We ran r²SCAN+rVV10 on the ligand transfer F* + AlCl(CH3)2 → Cl* + AlF(CH3)2, which hands Cl to a top Si atom (originally bonded to 3 N and 1 F) on (0001) face of beta-Si3N4 bearing 6.0 fluorine atoms and 6.0 NH per square nanometer (1.50 nm² cell) and found that its length of the newly formed Cl-Si bond in the product is 2.07 angstrom.